DFT results

| crystal | symmetry | system | theory | remark | result |
|---|---|---|---|---|---|
| V4CP2N | P-3m1 | neutral N-on-P antisite defect, 32-atom cell | r2SCAN meta-GGA | - | mean density of states in a window of roughly ±0.4 eV centred on E_F 0.596 states/eV per atom |
| CaAg2In2 intermetallic | Fmmm | Zr substitutional on Ca, 1 in 6 | DFT (PBEsol) | - | mean density of states in a window of roughly ±0.4 eV centred on E_F 0.439 states/eV per atom |
| Pt5SSe4Te5 | P3m1 | neutral interstitial Cu, 45-atom cell | HISS | - | mean density of states in a window of roughly ±0.4 eV centred on E_F 0.278 states/eV per atom |
| Cu4Ge2Te5Se | P1 | - | r2SCAN meta-GGA | - | mean density of states in a window of roughly ±0.4 eV centred on E_F 0.208 states/eV per atom; mixing energy relative to Cu2GeSe3 and Cu2GeTe3 in the Cmc21 structure 4.576 meV per atom |
| NbCrN | P4/nmm | V substituting for Nb, 25% V | MS2 | - | mean density of states in a window of roughly ±0.4 eV centred on E_F 0.426 states/eV per atom |
| Au3Cu | Pm-3m | Fe substituting for Cu, 1 in 8 | r2SCAN+rVV10 | - | mean density of states in a window of roughly ±0.4 eV centred on E_F 0.354 states/eV per atom; DOS spin polarization near E_F -21.08 %; total spin magnetic moment of the cell 3.335 μB; maximum spin magnetic moment on a single atom 3.372 μB |
| NbPd2 intermetallic | Immm | - | HSE12s | - | mean density of states in a window of roughly ±0.4 eV centred on E_F 0.504 states/eV per atom |
| Ag2FeSnS4 | Pmn21 | - | DFT (PBEsol) | not the ground state | mean density of states in a window of roughly ±0.4 eV centred on E_F 0.346 states/eV per atom; DOS spin polarization near E_F -73.29 %; maximum spin magnetic moment on a single atom 3.120 μB |